First-principles data

4H-silicon carbide, relaxed from P63mc polymorph 1 by PET-OMat-S (machine-learned potential) -> energy relative to the P3m1 structure 1.78 meV/atom